Compound, Symmetry, Method, Result
sodium strontium plutonium selenide (Na2SrPuSe4), #10, r2SCAN+rVV10, "b-axis hole mass mh,b 1.2 m0; hole mass 8° off the c-axis 3.2 m0; hole effective mass at 8 degrees from the direction perpendicular to the bc plane 7.9 m0"
KNaGeF6, Pnma, DFT-r2SCAN, "b-axis hole mass mh,b 7.4 m0; mh* (∥ a) 22 m0; effective mass of holes in the c direction 29 m0"
RhRuF6, R-3, DFT-r2SCAN, ab-plane hole mass 6.0 m0; effective mass of holes in the c direction 3.4 m0
NaMn6(P3O10)(P2O7)2, #11, r2SCAN+U, hole mass 8° off the c-axis 1.9 m0; hole effective mass at 8 degrees from the direction perpendicular to the bc plane 7.9 m0
Rb2HAsO4·2H2O, #14, DFT-r2SCAN, hole effective mass at 3 degrees from the direction perpendicular to the bc plane 20 m0
Rb4Au2AsP, #38, r2SCAN+rVV10, "b-axis hole mass mh,b 1.7 m0; effective mass of holes in the c direction 1.8 m0; mh* (∥ a) 2.7 m0"
ZnBeSi2O6, #72, DFT-r2SCAN, "mh* (∥ a) 1.3 m0; effective mass of holes in the c direction 2.8 m0; b-axis hole mass mh,b 4.1 m0"
SrFeNpO5, C2/c, r2SCAN+U, "effective mass of holes at an angle of 18° to [101] 7.0 m0; b-axis hole mass mh,b 8.6 m0; effective mass of holes at an angle of 8° to [10−1] 23 m0"
strontium bismuth selenide (Sr3Bi2Se6), #166, r2SCAN+rVV10, ab-plane hole mass 0.55 m0
potassium palladium chloride (K3PdCl5), #127, r2SCAN+rVV10, ab-plane hole mass 3.9 m0; effective mass of holes in the c direction 2.5 m0
HoYSe2Br2, #25, r2SCAN+rVV10, "mh* (∥ a) 0.43 m0; b-axis hole mass mh,b 0.69 m0"
Ca2Ag3AsO6, C2/m, DFT-r2SCAN, "hole mass 11° off the c-axis 0.93 m0; b-axis hole mass mh,b 1.9 m0; hole effective mass at 11 degrees from the direction perpendicular to the bc plane 5.1 m0"
rubidium potassium vanadium chloride (RbKVCl6), #5, r2SCAN+U+rVV10, "m* of holes at 10° from the normal to (001) 3.1 m0; hole effective mass at 10 degrees from the crystallographic a direction 7.5 m0; b-axis hole mass mh,b 9.8 m0"
Na4MgSi2Se6, #5, DFT-r2SCAN, "hole effective mass at 6 degrees from the crystallographic a direction 1.1 m0; b-axis hole mass mh,b 4.0 m0; m* of holes at 6° from the normal to (001) 12 m0"
calcium magnesium tungsten oxide (Ca2MgWO6), #12, DFT-r2SCAN, "effective mass of holes in the c direction 1.5 m0; b-axis hole mass mh,b 1.6 m0; mh* (⊥ bc plane) 14 m0"
NH4Fe(HAsO4)2, P-1, r2SCAN+U, mh* (∥ a) 11 m0
yttrium tungsten oxide (Y2W2O9), #2, DFT-r2SCAN, effective mass of holes at 16° to the b-axis 2.8 m0; hole effective mass at 17 degrees from the direction perpendicular to the bc plane 13 m0
Na2NpN3, C2/m, DFT-r2SCAN, "hole effective mass at 7 degrees from the direction perpendicular to the bc plane 1.3 m0; b-axis hole mass mh,b 1.4 m0; hole mass 7° off the c-axis 4.0 m0"
CaOBr2, #8, DFT-r2SCAN, "b-axis hole mass mh,b 0.92 m0; effective mass of holes at an angle of 2° to [101] 1.4 m0; effective mass of holes at an angle of 10° to [10−1] 7.1 m0"
PbGe2Br6, #12, r2SCAN+rVV10, "hole effective mass at 8 degrees from the crystallographic a direction 1.2 m0; m* of holes at 8° from the normal to (001) 1.9 m0; b-axis hole mass mh,b 2.2 m0"
Cs2RbPO4, #44, DFT-r2SCAN, "b-axis hole mass mh,b 4.1 m0; effective mass of holes in the c direction 16 m0; mh* (∥ a) 22 m0"
InAl3Te4, P63mc, r2SCAN+rVV10, ab-plane hole mass 1.4 m0; effective mass of holes in the c direction 0.16 m0
cesium platinum selenide (CsPt2Se3), #166, r2SCAN+rVV10, ab-plane hole mass 1.5 m0; effective mass of holes in the c direction 2.8 m0
gold chromium sulfide (AuCrS2), #160, DFT-r2SCAN, ab-plane hole mass 1.8 m0; effective mass of holes in the c direction 0.66 m0
Sc2Br2Cl, C2/m, r2SCAN+rVV10, "effective mass of holes at an angle of 25° to [101] 2.0 m0; b-axis hole mass mh,b 4.1 m0; effective mass of holes at an angle of 5° to [10−1] 19 m0"
cesium neptunium telluride (CsNpTe2), #166, r2SCAN+rVV10, ab-plane hole mass 0.53 m0; effective mass of holes in the c direction 1.9 m0
thallium barium thorium selenide (Tl2BaThSe4), #10, r2SCAN+rVV10, "m* of holes at 2° from the normal to (001) 0.28 m0; b-axis hole mass mh,b 0.43 m0; hole effective mass at 2 degrees from the crystallographic a direction 0.74 m0"
tungsten molybdenum selenide (WMo3Se8), #187, r2SCAN+rVV10, ab-plane hole mass 0.83 m0; effective mass of holes in the c direction 5.5 m0
potassium sodium calcium chloride (KNaCa2Cl6), #146, r2SCAN+rVV10, ab-plane hole mass 8.1 m0; effective mass of holes in the c direction 6.7 m0
Rb2Zr3OF12, R-3m, DFT-r2SCAN, ab-plane hole mass 26 m0
CaMnOS, #62, DFT-r2SCAN, "mh* (∥ a) 1.5 m0; b-axis hole mass mh,b 8.4 m0; effective mass of holes in the c direction 20 m0"
ZnFe2(SeO3)4, #7, r2SCAN+U, "b-axis hole mass mh,b 2.9 m0; mh* (∥ a) 8.4 m0; hole effective mass perpendicular to the ab plane 41 m0"